Computed values

Q: What does rVV10 give for C9H6FNO3Se (P-1)?
A: The bulk modulus is 15 GPa.

Task: estimate the PET-OMat-S (machine-learned potential) result for Al2In3P4As (Imm2).
Answer: bulk modulus 65 GPa

Q: What does r2SCAN give for BiGaNi2Hf2 (P-4m2)?
A: The density is 11.47 g/cm³, the mean distance to the nearest neighbour is 2.598 Å, the lattice constant a is 4.259 Å, the lattice constant c is 6.010 Å and the mean distance from the Ni site to its 8 nearest neighbours is 2.606 Å.

Task: estimate the LDA+U result for Al5CoGd (P4/mmm).
Answer: density of states within about 0.2 eV of the Fermi level 0.270 states/eV per atom, spin polarisation near the Fermi level 0.82 % and largest spin moment on one atom 6.920 μB